With ωB97M-V/SMD//B3LYP-D4, we obtain for the second transition state in the aqueous cleavage of the Si-As bond of SiH2(OH)-AsH2 (a cluster model of arsenic-doped silicon) by HF with H3O⁺ (3 further explicit waters, etchant at 1 mol/L, its parts already together, associative path; at this point: H transfer) a Wiberg bond order (WBO) of the silicon–arsenic bond to the leaving group of 0.86, an IAO net charge q(Si) of the central atom of 1.07 e and a q_IAO(leaving As) of 0.20 e.